## gas-phase reaction HfI4 + Si(CH3)(OSiH3)3 → Hf(CH3)I3 + SiI(OSiH3)3, second reactant: a molecular model of a methyl; surface modeled: a low-k organosilicate
r²SCAN-D4//ωB97X-D3(BJ) results
remark: not checked against measurements
reaction enthalpy ΔHr (298 K): 103.6 kJ/mol